| Formula | Symmetry | System | Theory | Ionization energy [eV] |
|---|---|---|---|---|
| Cu2O4SiZn | C2/m, No. 12 | (010)-oriented surface, 4.2 Å thick layer | r2SCAN | 4.95 |
| BeS2Zn | Pmc21, No. 26 | (010)-oriented surface, 18.8 Å thick layer | HSEsol | 6.64 |